First-principles data

HfNbSn (I4mm) by r²SCAN -> hafnium 5d density of states at the Fermi energy per eV per hafnium atom 0.51, niobium 4d density of states at the Fermi energy per eV per niobium atom 0.89, tin 5s density of states at the Fermi energy per eV per tin atom 0.019, tin 5p density of states at the Fermi energy per eV per tin atom 0.057
tetragonal Br$_{4}$CrFr$_{2}$ (No. 139) by r2SCAN+U+rVV10 -> chromium 3d density of states at the Fermi energy per eV per chromium atom 0.46, bromine 4p density of states at the Fermi energy per eV per bromine atom 0.047
orthorhombic Ni$_{2}$Pd$_{3}$Ti$_{3}$ (No. 71) by r²SCAN -> titanium 3d density of states at the Fermi energy per eV per titanium atom 1.04, nickel 3d density of states at the Fermi energy per eV per nickel atom 0.49, palladium 4d density of states at the Fermi energy per eV per palladium atom 0.21
Sc4Mg (I4/m) by r²SCAN -> scandium 3d density of states at the Fermi energy per eV per scandium atom 0.87